Computed values

compound	symmetry	case	functional	remark	result
W$_2$Mo$_2$Co	P1	-	EAM (force field)	-	V/N 15.3 Å^3/atom
MgTiTa$_2$O$_8$	C2	$\mathrm{Vac_{Ta}}^{0}$ defect (8-fold site), supercell size: 48 atoms	HSE	-	calculated width of the largest electronic gap close to E$_F$ 2.272 eV; calculated highest occupied to lowest unoccupied eigenvalue gap 1.535 eV; net spin magnetisation per cell 1 Bohr magnetons; largest single-site spin moment (m$_{max}$) 0.784 Bohr magnetons
LaTl$_5$S$_4$	P-1	-	DFT-LDA	-	calculated width of the largest electronic gap close to E$_F$ 0.672 eV; calculated highest occupied to lowest unoccupied eigenvalue gap 0.672 eV
Ca$_2$BeN$_2$	I4/mmm	$\mathrm{C_{N}}$ defect, 1 out of 10	HSE	doubtful: it includes the strain energy of another functional's geometry	ΔE$_{sub}$ 4.18 eV
Cs2NaMnH6	P-3m1	neutral Na vacancy, 60-atom cell	HISS	doubtful	calculated width of the largest electronic gap close to E$_F$ 2.431 eV
ordered Ta$_{0.75}$Nb$_{0.25}$Mo	P4/mmm	$\mathrm{Zr_{Ta}}$ defect (site 3 of 3), 1 out of 12	HSE	-	DOS within ~0.4 eV of E$_F$ 0.661 states/eV per atom
CaSnTeO$_6$(11-20) surface	P312	film thickness 10.6 Å	HSE	-	γ$_{surf}$ 1.39 J m-2
Pd$_4$As	P-42$_1$c	-	HSE	-	DOS within ~0.2 eV of E$_F$ 0.437 states/eV per atom
BaSrMgH$_6$	P3m1	-	r2SCAN+D3(BJ)	-	absorption edge at α = 10 μm⁻¹ 4.079 eV; reflectance at 589 nm 13.85 %; refractive index at a wavelength of 589 nm 2.185; Im(ñ) at 589 nm 0.000; refractive index at a wavelength of 193 nm 1.926; Im(ñ) at 193 nm 1.605
BiSb$_3$SeTe$_5$	Cm	-	PET-OMAD-S+D3(BJ) (machine-learned potential)	-	lowest zone-centre optic mode frequency (negative when imaginary) 41.69 cm-1
Sr$_2$AuBiO$_6$	C2/m	$\mathrm{Bi_{i}}^{0}$ defect, supercell size: 50 atoms	DSH	-	calculated highest occupied to lowest unoccupied eigenvalue gap 1.779 eV; net spin magnetisation per cell 1 Bohr magnetons; largest single-site spin moment (m$_{max}$) 0.245 Bohr magnetons
InGa$_2$PAs$_2$	P3m1	$\mathrm{C_{P}}$ defect (site 2 of 2), 1 out of 8	HSE	-	calculated width of the largest electronic gap close to E$_F$ 0.804 eV; calculated highest occupied to lowest unoccupied eigenvalue gap 0.000 eV
BaVNiAs$_2$	I-4m2	-	r²SCAN	-	total magnetic moment per atom 0.23 μB per atom
CsMg$_2$Cd$_2$As$_3$	Pmmm	$\mathrm{Cd_{As}}^{0}$ defect (8-fold site), supercell size: 32 atoms	r2SCAN+rVV10	doubtful	net spin magnetisation per cell 0.473 Bohr magnetons; largest single-site spin moment (m$_{max}$) 0.043 Bohr magnetons
La$_2$Cr$_2$C$_3$	C2/m	$\mathrm{Mo_{Cr}}$ defect, 1 out of 8	DFT-LDA	-	DOS within ~0.4 eV of E$_F$ 0.654 states/eV per atom
Ti4InBiN2	P-6m2	-	GGA-PBEsol	-	DOS within ~0.4 eV of E$_F$ 0.628 states/eV per atom
BeTlCl$_3$	C2/m	-	PET-OMat-S (machine-learned potential)	-	lowest zone-centre optic mode frequency (negative when imaginary) 22.63 cm-1
SrCa$_2$V$_2$O$_8$	C2/m	-	DFT-LDA	doubtful: it includes the strain energy of another functional's geometry	energy of mixing ΔE$_{mix}$ (reference states: Ca$_3$V$_2$O$_8$ and Sr$_3$V$_2$O$_8$, both in space group C2/m) -2.229 meV per atom
barium silicide (BaSi$_2$)	C2/m	(0 1 0) face, film thickness 4.2 Å	HSE	doubtful: it includes the strain energy of another functional's geometry	γ$_{surf}$ 0.60 J m-2
Ta$_5$Si$_3$N	P6$_3$/mcm	$\mathrm{Vac_{Si}}^{0}$ defect, supercell size: 36 atoms	GGA-PBEsol	-	DOS within ~0.4 eV of E$_F$ 0.420 states/eV per atom
V$_3$B$_2$	P4/mbm	$\mathrm{Sc_{V}}$ defect (12-fold site), 1 out of 18	AM05	-	DOS within ~0.4 eV of E$_F$ 0.483 states/eV per atom
CoAgAl2	Fm-3m	(110) surface, 6.4 Å film	GGA-PBEsol	-	DOS within ~0.2 eV of E$_F$ 0.570 states/eV per atom
rhombohedral lanthanum gallium oxide	R-3c	$\mathrm{Cr_{Ga}}$ defect, 1 out of 8	GGA-PBEsol	-	ΔE$_{sub}$ -0.31 eV
LuAgTe$_2$	P-3m1	$\mathrm{As_{Te}}$ defect, 1 out of 18	HSE	-	calculated width of the largest electronic gap close to E$_F$ 1.310 eV; calculated highest occupied to lowest unoccupied eigenvalue gap 0.000 eV